| Crystal | Symmetry | Case | Functional | Result |
|---|---|---|---|---|
| tetragonal Al$_3$As$_2$Bi(100) | I-4m2, #119 | 6.2 Å film | DFT (PBEsol) | mean distance to the nearest neighbour 2.504 Å; distance between the film's outermost nuclei 5.086 Å; shortest distance between two atoms 2.448 Å |
| pyrite PdSe$_2$(100) | - | 6.2 Å film | DFT (LDA) | surface energy 0.4 J/m2 |